compound & space group & theory & result \\
\hline
NiSiF6·6H2O & R-3 & r2SCAN+U+rVV10 & electrons per atom (filled shells, O 2p) 5.1; band centre from the valence band top (filled shells, O 2p) -3.94 eV; electrons per atom (filled shells, F 2p) 5.6; band centre from the valence band top (filled shells, F 2p) -3.80 eV \\
Rb2SrInSb2 (rubidium strontium indium antimonide) & Ibam & r2SCAN+rVV10 & electrons per atom (filled shells, Rb 4p) 6.0; band centre from the Fermi level (filled shells, Rb 4p) -13.00 eV; electrons per atom (filled shells, In 5s) 1.5; band centre from the Fermi level (filled shells, In 5s) -4.97 eV; electrons per atom (filled shells, In 5p) 1.8; electrons per atom (filled shells, Sb 5s) 1.7 \\
Ba5Sb2AsO & Cmc21 & r2SCAN+rVV10 & electrons per atom (filled shells, Ba 5p) 5.9; band centre from the valence band top (filled shells, Ba 5p) -13.58 eV; electrons per atom (filled shells, Sb 5s) 1.8; band centre from the valence band top (filled shells, Sb 5s) -8.17 eV; electrons per atom (filled shells, Sb 5p) 4.7; band centre from the valence band top (filled shells, Sb 5p) -1.37 eV \\
AuAgH2F8 & C2/m & r2SCAN+rVV10 & electrons per atom (filled shells, F 2p) 5.5; band centre from the valence band top (filled shells, F 2p) -3.91 eV \\
intermetallic Sr2PdAl2 & C2/c & r²SCAN & electrons per atom (filled shells, Pd 4d) 9.5; band centre from the Fermi level (filled shells, Pd 4d) -3.46 eV; electrons per atom (filled shells, Al 3p) 2.7; band centre from the Fermi level (filled shells, Al 3p) -1.91 eV \\
ZrV2Mo & Immm & r²SCAN & electrons per atom (filled shells, Zr 4d) 3.2; band centre from the Fermi level (filled shells, Zr 4d) -1.85 eV; electrons per atom (filled shells, V 3d) 3.8; band centre from the Fermi level (filled shells, V 3d) -1.33 eV; electrons per atom (filled shells, Mo 4d) 5.5; band centre from the Fermi level (filled shells, Mo 4d) -1.88 eV \\
C15H10AgN5O4 & P21 & r2SCAN+rVV10 & electrons per atom (filled shells, N 2p) 3.2; band centre from the valence band top (filled shells, N 2p) -5.76 eV; electrons per atom (filled shells, H 1s) 0.6; band centre from the valence band top (filled shells, H 1s) -6.52 eV \\
Rb3Pb2NpSe6 (rubidium lead neptunium selenide) & C2/m & r2SCAN+rVV10 & electrons per atom (filled shells, Np 5f) 3.9; band centre from the Fermi level (filled shells, Np 5f) -0.77 eV; electrons per atom (filled shells, Se 4p) 4.7; band centre from the Fermi level (filled shells, Se 4p) -1.60 eV \\
Tl5SbS4Cl2 & Amm2 & r2SCAN+rVV10 & electrons per atom (filled shells, Tl 6s) 1.9; band centre from the valence band top (filled shells, Tl 6s) -4.10 eV; electrons per atom (filled shells, Tl 6p) 0.9; electrons per atom (filled shells, Sb 5s) 1.3; band centre from the valence band top (filled shells, Sb 5s) -10.78 eV; electrons per atom (filled shells, Sb 5p) 2.5 \\
CaSc5Ga6 & C2/m & r²SCAN & electrons per atom (filled shells, Sc 3d) 1.9; band centre from the Fermi level (filled shells, Sc 3d) -1.88 eV; electrons per atom (filled shells, Ga 4s) 1.3; band centre from the Fermi level (filled shells, Ga 4s) -6.59 eV; electrons per atom (filled shells, Ga 4p) 2.5; band centre from the Fermi level (filled shells, Ga 4p) -2.54 eV \\
intermetallic Zr2Cu3Zn & P63/mmc & r²SCAN & electrons per atom (filled shells, Zr 4d) 3.3; band centre from the Fermi level (filled shells, Zr 4d) -1.74 eV; electrons per atom (filled shells, Cu 3d) 9.7; band centre from the Fermi level (filled shells, Cu 3d) -3.17 eV; electrons per atom (filled shells, Zn 3d) 9.9; band centre from the Fermi level (filled shells, Zn 3d) -7.23 eV \\
Mo2OCl8 & C2/m & r2SCAN+U+rVV10 & electrons per atom (filled shells, Mo 4d) 3.9; band centre from the valence band top (filled shells, Mo 4d) -4.23 eV; electrons per atom (filled shells, O 2p) 4.5; band centre from the valence band top (filled shells, O 2p) -5.56 eV; electrons per atom (filled shells, Cl 3p) 5.3; band centre from the valence band top (filled shells, Cl 3p) -2.72 eV \\
intermetallic NiAuIn2 & Imm2 & r²SCAN & electrons per atom (filled shells, Ni 3d) 9.0; band centre from the Fermi level (filled shells, Ni 3d) -1.75 eV; electrons per atom (filled shells, Au 5d) 9.6; band centre from the Fermi level (filled shells, Au 5d) -4.81 eV; electrons per atom (filled shells, In 5s) 1.2; band centre from the Fermi level (filled shells, In 5s) -5.98 eV \\
Y3Ni2Sn2 & Immm & r²SCAN & electrons per atom (filled shells, Sn 5p) 3.3; band centre from the Fermi level (filled shells, Sn 5p) -2.26 eV \\
AcNiReO6 (actinium nickel rhenium oxide) & P312 & r2SCAN+U & electrons per atom (filled shells, Re 5d) 3.7; band centre from the valence band top (filled shells, Re 5d) -5.61 eV; electrons per atom (filled shells, O 2p) 4.8; band centre from the valence band top (filled shells, O 2p) -2.98 eV \\
Zr7Co2Se2 (zirconium cobalt selenide) & Imm2 & r²SCAN & electrons per atom (filled shells, Zr 4d) 3.1; band centre from the Fermi level (filled shells, Zr 4d) -1.93 eV; electrons per atom (filled shells, Co 3d) 7.8; band centre from the Fermi level (filled shells, Co 3d) -2.15 eV; electrons per atom (filled shells, Se 4p) 4.5; band centre from the Fermi level (filled shells, Se 4p) -5.24 eV \\
intermetallic ScNi5Zn7 & Imm2 & r²SCAN & electrons per atom (filled shells, Sc 3d) 2.1; band centre from the Fermi level (filled shells, Sc 3d) -2.24 eV; electrons per atom (filled shells, Ni 3d) 9.0; band centre from the Fermi level (filled shells, Ni 3d) -1.89 eV; electrons per atom (filled shells, Zn 3d) 10; band centre from the Fermi level (filled shells, Zn 3d) -7.49 eV \\
VIr3 & Pm-3m & r²SCAN & electrons per atom (filled shells, V 3d) 3.8; band centre from the Fermi level (filled shells, V 3d) -2.78 eV; electrons per atom (filled shells, Ir 5d) 7.9; band centre from the Fermi level (filled shells, Ir 5d) -3.83 eV \\
AgPt(PO4)2 & P-1 & r²SCAN & electrons per atom (filled shells, O 2p) 4.9; band centre from the Fermi level (filled shells, O 2p) -3.65 eV \\
C15H17Cl2NO & Cc & r2SCAN+rVV10 & electrons per atom (filled shells, N 2p) 3.5; band centre from the valence band top (filled shells, N 2p) -4.16 eV; electrons per atom (filled shells, Cl 3p) 5.1; band centre from the valence band top (filled shells, Cl 3p) -3.45 eV \\
Na2TlInSe4 (sodium thallium indium selenide) & I-4 & r2SCAN+rVV10 & electrons per atom (filled shells, Tl 6s) 1.2; band centre from the valence band top (filled shells, Tl 6s) -6.11 eV; electrons per atom (filled shells, Tl 6p) 1.5; electrons per atom (filled shells, In 5s) 1.0; band centre from the valence band top (filled shells, In 5s) -5.65 eV; electrons per atom (filled shells, In 5p) 1.6 \\
CmBr3·6H2O & P2/c & r2SCAN+rVV10 & electrons per atom (filled shells, H 1s) 0.4; band centre from the valence band top (filled shells, H 1s) -6.85 eV; electrons per atom (filled shells, Br 4p) 5.5; band centre from the valence band top (filled shells, Br 4p) -0.62 eV \\
Ba3PuTi2O9 (barium plutonium titanium oxide) & P-3m1 & r2SCAN+U & electrons per atom (filled shells, Ba 5p) 5.9; band centre from the valence band top (filled shells, Ba 5p) -11.27 eV; electrons per atom (filled shells, Pu 6d) 1.6; band centre from the valence band top (filled shells, Pu 6d) -3.64 eV; electrons per atom (filled shells, Pu 5f) 4.8; band centre from the valence band top (filled shells, Pu 5f) -1.24 eV \\
LaAlIrO6 (lanthanum aluminum iridium oxide) & P-31c & r²SCAN & electrons per atom (filled shells, La 5d) 1.0; band centre from the valence band top (filled shells, La 5d) -3.46 eV; electrons per atom (filled shells, La 4f) 0.2; band centre from the valence band top (filled shells, La 4f) -2.30 eV; electrons per atom (filled shells, Al 3p) 0.6; band centre from the valence band top (filled shells, Al 3p) -4.37 eV \\